Calculated properties

When potassium impurity atoms dissolved in hexagonal molybdenum monophosphide (P-6m2, hexagonal) (chemical potentials bounded by the elemental phases or spontaneous vacancy formation, competing compounds not considered) is calculated with PBEsol on r2SCAN geometries (remark: the same calculation in r2SCAN missed its lab check; this route is in doubt), the equilibrium activation energy for diffusion by the Mo vacancy mechanism, relative to its most stable site (Mo-rich limit) is 6.07 eV and the activation energy for Mo-vacancy-mediated diffusion at equilibrium under P-rich conditions, referenced to the most stable site is 4.54 eV.
We ran PBEsol on r2SCAN geometries on lanthanum impurity atoms dissolved in hexagonal molybdenum monocarbide (P-6m2, hexagonal) (chemical potentials bounded by the elemental phases or spontaneous vacancy formation, competing compounds not considered) (remark: the same calculation in r2SCAN missed its lab check; this route is in doubt) and found that its equilibrium activation energy for diffusion by the Mo vacancy mechanism, relative to its most stable site (Mo-rich limit) is 8.05 eV and its activation energy for Mo-vacancy-mediated diffusion at equilibrium under C-rich conditions, referenced to the most stable site is 7.60 eV.
When indium impurity atoms dissolved in cubic trimolybdenum silicide (Pm-3n, cubic) (chemical potentials bounded by the elemental phases or spontaneous vacancy formation, competing compounds not considered) is calculated with PBEsol on r2SCAN geometries (remark: the same calculation in r2SCAN missed its lab check; this route is in doubt), the equilibrium activation energy for diffusion by the Mo vacancy mechanism, relative to its most stable site (Mo-rich limit) is 6.65 eV and the activation energy for Mo-vacancy-mediated diffusion at equilibrium under Si-rich conditions, referenced to the most stable site is 4.18 eV.